DFT results

1. (102) Ca₅GeSi₂ surface (I4/mcm, no. 140): DFT (r2SCAN) surface energy γ 0.82 J m-2
2. AlScGe (Cmcm, no. 63): anisotropic Eliashberg theory in r²SCAN Tc (anisotropic Eliashberg, r2SCAN, any SOC correction included) 0.1 K
3. SnCdAg₂SeS₃ (Cm, no. 8): HSE06+D3 magnetic moment per atom 0.00 Bohr magnetons per atom
4. CaRbBrCl₂ (P4mm, no. 99): r²SCAN+rVV10 formation energy -2.48 eV/atom